Computed values

Calculations on the aqueous cleavage of the Sn-O bond of Sn(OH)2F-OSn(OH)3 (a cluster model of SnO2) by HF with H3O⁺ (3 further explicit waters, etchant at 1 mol/L, its parts already together, a path on which the metal first binds the new group) with r²SCAN-D4/SMD//B3LYP-D4 (remark: this method missed its lab check; the change with temperature is unreliable; the metal has fewer neighbors than in many solids, so may react far more easily than its film; the metal may hold too few waters; ωB97M-V's barriers on metals are below measured ones; forms with a further bridge, which can be much lower, were left out) yield a decadic logarithm of the Eyring–Polanyi rate per bond in s⁻¹ at 80 °C with the pre-formed etchant complex at 1 mol dm⁻³ of 3.5.
Calculations on a 5-atom cluster of gold on an α-cristobalite SiO$_{2}$(101) slab terminated with 4.9 single silanols nm⁻² (lowest-energy non-flat-lying structure) with r²SCAN+rVV10 yield a minimum Au–Au distance within the cluster of 2.57 Å, a shortest distance to a surface O atom of 2.36 Å, a cluster net charge from Bader analysis of -0.05 e, a net Hirshfeld spin moment of the cluster of 0.9 Bohr magnetons and an E$_{adh}$, frozen free-cluster reference (positive = bound) of 1.60 eV.
With r2SCAN meta-GGA, we obtain for a substitutional fluorine impurity (F_O) in low-density (4.75 g cm⁻³) amorphous InGaZnO$_{4}$ (O site coordinated by one Ga (1.88 Å), one Zn (2.01 Å) and two In (2.26, 2.45 Å) in the pristine host) (remark: a learned potential made the glass; not checked against measurements; one site in one model) a transition level (+1/−1) below E$_{c}$ of -0.28 eV.
Calculations on SiHMe3 adsorbed on fluorinated β-Ga2O3(010), with 2.9 terminal F and 8.7 bridging F per nm² (coverage 0.73 × 10¹⁴ cm⁻², molecular state) with r²SCAN+rVV10 (remark: the surface is metastable, as it has a lower form; at best metastable, as a reacted form is lower in r2SCAN+rVV10) yield a total Bader charge summed over the adsorbate atoms, net of nuclear charge of 0.23 e and a ΔE$_{vac}$ on adsorption of -0.97 eV.
With scalar-relativistic LDA, we obtain for the potassium–rubidium neutral-atom pair in isolation (lowest-energy electronic solution found, head-on encounter, energy as E$_{CM}$) (remark: not checked against measurements) a minimum internuclear distance at a collision energy of 1000 eV of 0.544 Å and a minimum internuclear distance at a collision energy of 3000 eV of 0.3727 Å.
With r²SCAN + transition-state theory, we obtain for an O vacancy in amorphous In-Ga-Zn oxide (In:Ga:Zn = 2:1:1) (171-atom sample no. 7) (remark: a learned potential made the glass; not checked against measurements; corrected for the glass's own relaxation) a diffusion activation energy of the defect (charge state +2, 100–400 °C) of 1.32 eV and a log10 D$_{0}$ (cm²/s), q = +2, 100–400 °C of -1.0.
Calculations on an Au atom occupying a Zr lattice site (Au$_{\mathrm{Zr}}$) in monoclinic ZrO$_{2}$ with DD-RSH-CAM yield an emission bandwidth at room temperature for hole capture by a center of charge -2 of 0.77 eV.
With GGA-PBEsol, we obtain for Mg migration by the vacancy mechanism in wurtzite GaN [P63mc] (path: the lowest for long-range travel within one plane, on Ga's site, paired with a vacancy of Ga, charge -4) (remark: the pair may not be bound; not checked against measurements) a migration energy of 2.05 eV.
Calculations on a substitutional sulfur impurity on a host site 2.3 Å below the stepped (321) face of molybdenum with rev-vdW-DF2 (remark: this method missed its lab check on pure metals) yield an energy to replace one molybdenum atom with sulfur, using gaseous H$_{2}$S minus H$_{2}$ as the source and solid molybdenum as the sink of 0.82 eV and a segregation energy relative to the equivalent site 4.0 Å below the surface (negative if this site is favored) of -0.30 eV.
With r²SCAN+rVV10, we obtain for the reaction Si-H* + B2H6 → Si-B2H5* + H2 (ligand exchange on a hydrogen-ended surface) on Si(100)-(2×1):H, one H per surface dimer atom (slab model with a 1.18 nm² lateral cell) (remark: not checked against measurements; other bonds change too) a reaction energy ΔE, separated reactants → separated products of 0.01 eV, a reaction energy to the adsorbed product state, referenced to the separated reactants, before desorption of -0.02 eV and a product desorption energy of 0.03 eV.
Calculations on an O atom (bonded to 2 Si at 1.66 to 1.68 Å with an angle of 120°; 1.5 Å from the defect's centre; 0.3 Å into the Si from the interface) at a Si vacancy (charge 0; 1.0 Å into the Si from the interface) in a stack of Si(110) with an overlayer of SiO$_{2}$ with HSE06 ΔSCF (remark: atoms' shifts narrowly missed their lab check; one small model of the interface; atoms move off their sites) yield an O 1s core-level shift relative to the same atom in the defect-free structure of 0.23 eV.
Calculations on the reaction Rh(C2H4)2(acac)* + O* → Rh(CH3C(O)CHC(CH2)O)(C2H4)2* + OH* on Rh(111) (acac: acetylacetonate) with optB88-vdW//rev-vdW-DF2 (remark: this method puts whole depositions too far uphill) yield a reaction energy for separately adsorbed reactants and products of 0.03 eV.
With HSE06 on r²SCAN geometries, we obtain for SiGe (F-43m) with Sb on 3.12% of the Ge sites (7.3×10²⁰ cm⁻³) (ordered alloy, periodic array of neutral dopants, at the undoped r2SCAN lattice, no spin-orbit coupling) (remark: not checked against measurements) a conduction band energy at the L point with respect to the CBM in the pristine host of 0.427 eV and a doping-induced shift of the L valley relative to the conduction band edge of 0.025 eV.
With ωB97X-D3(BJ), we obtain for gaseous IrCl2⁺ (quintet, cation of: iridium dichloride) an E$_{ZPE}$ of 0.062 eV.
Calculations on the Si(NH$_{2}$)F$_{2}$-NHSiH$_{3}$ + HF reaction in water (Si–N bond breaking, silicon nitride cluster model) (3 extra explicit H2O, [etchant] = 1 M, associative pathway) with ωB97M-V/SMD//B3LYP-D4 (remark: this method missed its lab check) yield an electronic energy of the pre-reaction complex with respect to the separated reactants of -28.5 kJ/mol, an electronic energy of TS1 (Si–F bond formation and 4 H transfers) relative to the separated reactants of -18.8 kJ/mol, an electronic energy of INT1 (adduct) relative to the isolated reactants of -116.1 kJ/mol, an electronic energy of the second transition state (formation of the Si–O bond) with respect to the isolated reactants of -86.2 kJ/mol, a ΔE$_{elec}$ of INT2 (adduct) vs. separated reactants of -108.5 kJ/mol and an electronic energy of TS3 (3 H transfers) relative to the separated reactants of -80.4 kJ/mol.
With r²SCAN on HSE06 geometries, we obtain for a Si vacancy (V$_{\mathrm{Si}}$) in 4H-SiC (4H polytype, charge -2, spin 1, on the quasi-cubic site of Si, about Cs symmetry, nucleus: Si with 4 C at 1.82 to 1.90 Å, 3.69 Å from the atom with the most spin, mean of 2 alike) (remark: not fully relaxed) a net spin within the atom's Voronoi cell of 0.005 electrons.
With r2SCAN meta-GGA, we obtain for a Zn atom (neighbours O at 1.94, 1.95, 1.97 and 2.03 Å; H at 1.85 Å; nearest metal Zn at 2.70 Å; 1.85 Å from the defect) at interstitial H (charge 0; as H on metal; nearest metals Zn at 1.7 Å, Zn at 1.9 Å, In at 2.1 Å, In at 2.7 Å and Zn at 3.1 Å) in a-In-Zn-O (cation ratio In:Zn = 1:3) (remark: a learned potential made the glass; the structure isn't a minimum in HSE06; the isotropic part lacks core polarization; this form is never the stable one in HSE06) an isotropic ⁶⁷Zn hyperfine coupling constant of -36.9 MHz, a principal ⁶⁷Zn hyperfine coupling constant of smallest magnitude of -26.1 MHz, a ⁶⁷Zn hyperfine tensor eigenvalue of second-largest magnitude of -39.5 MHz and a ⁶⁷Zn hyperfine coupling A$_{zz}$ (largest-magnitude principal value) of -45.0 MHz.
Calculations on Laves phase Mg$_{2}$Cu$_{3}$Si (monocrystalline with (11$\bar{2}$0) top facet, current flow in the plane of that facet and normal to [0001], zero surface specularity) with r²SCAN + a Boltzmann size-effect model (remark: not checked against measurements; its bulk resistivity comes from a calculation that missed its lab check) yield an electrical resistivity at T = 295 K for a square cross-section interconnect line with 5 nm width of 58.3 μΩ cm, an electrical resistivity at T = 295 K for a square cross-section interconnect line with 10 nm width of 33.3 μΩ cm and an electrical resistivity at T = 295 K for a square cross-section interconnect line with 20 nm width of 20.9 μΩ cm.
With one-shot HSE06 on r²SCAN+rVV10 orbitals and geometries, we obtain for a free-standing (110) film of 6 cation layers cut from tetragonal (P42/nmc) HfO2 (indexed on a 3.6 × 3.6 × 5.2 Å cell, with 2 × (O replaced by 2 F) on each face per 26 Å² cell) (remark: not checked against measurements) a total energy of the corresponding bulk phase relative to the bulk m-phase (P21/c) of 155.5 meV per cation.
With RPBE, we obtain for the H atom at the [1$\bar{1}$00]-axis symmetric tilt grain boundary on the (11$\bar{2}$3) plane of hcp Ru (areal solute density 1/0.83 nm⁻²) (remark: only its sign in r2SCAN was checked against measurements) a change in Griffith work of interfacial separation per solute atom (Rice-Wang, negative if embrittling), solute kept at the site where cleavage finds it of -0.71 eV.
Calculations on the aqueous equilibrium [Fe(H2O)6]³⁺ + CO3²⁻ ⇌ [Fe(HCO3)(OH)(H2O)4]⁺ + H2O (ligand, in any protonation state: carbonate) with r²SCAN-D4/SMD//B3LYP-D4 with no outer waters (remark: the same calculation in ωB97M-V/SMD missed its lab check; the method's mean absolute error on like measurements is 8.8 log units) yield a log10 of the stability constant at 25 °C of 36.8.
Calculations on dissociative ionization of gaseous AlH$_{2}$(NCO) into AlH(NCO) + H⁺ + 2 e⁻ by electron impact with CCSD(T)//ωB97X-D3(BJ) (remark: not checked against measurements) yield a thermodynamic energy threshold E$_{thr}$ at 0 K of 17.21 eV.
With BEEF-vdW on rescaled rev-vdW-DF2 geometries, we obtain for Ta_Ru in RuSi(110) (CsCl type, Ru/Si termination, depth 2.2 Å) (remark: the same calculation in rev-vdW-DF2 missed its lab check on pure metals) a substitution energy E$_{sub}$ (Ta on the Ru site, elemental solid reference states) of 1.56 eV and a segregation energy relative to the equivalent site 4.2 Å below the surface (negative if this site is favored) of -0.40 eV.
Calculations on vacancy-assisted Sn migration in titanium silicide (TiSi$_{2}$) [Fddd] (on the Si sublattice, in a pair with one Si vacancy, cell setting with a < b < c) with r2SCAN meta-GGA (remark: not checked against measurements; activation energies built on it missed their lab check) yield a migration energy in the (001) plane of 0.83 eV, an upper-bound activation energy for migration in three dimensions of 0.98 eV and a highest saddle-point energy for solute jumps, relative to the most stable solute–vacancy pair of 0.75 eV.